Calculated properties

Compound & Space group & System & Functional & Remark & Surface energy [J/m^2] \\
\hline
Ba2Cd3O5 & Immm & (101) surface & r2SCAN meta-GGA & - & 0.76 \\
CdZn$_{2}$Se$_{3}$ & Cc & (101) face & r²SCAN+rVV10 & - & 0.52 \\
Pb3Te4 & R-3m & (01-18) surface & r²SCAN+rVV10 & perhaps lowered by a distortion & 0.32 \\
Sc5Pd9ZnSn4 & I-4 & (101) surface & r2SCAN meta-GGA & - & 1.36 \\